| crystal | space group | system | theory | remark | result |
|---|---|---|---|---|---|
| trigonal SrSiV2O8 | P-3 | - | r2SCAN | without LO-TO splitting | highest phonon wavenumber at q = 0 (without LO–TO splitting) 1034 cm^-1 |
| monoclinic BiSn2Ag | P21/m | - | WC | doubtful: it includes the strain energy of another functional's geometry | ΔHf 0.02 eV/atom |
| tetragonal Zn2NiFe | P4/mmm | (110)-oriented surface, film thickness 5.5 Å | HSE12s | - | magnetic moment 0.88 μ_B/atom |
| hexagonal CuNiSr2Sb2 | P-6m2 | Fe substitutional on Ni, 1 of 4 replaced | r2SCAN | doubtful | DOS within ~0.4 eV of EF 0.379 states/eV per atom |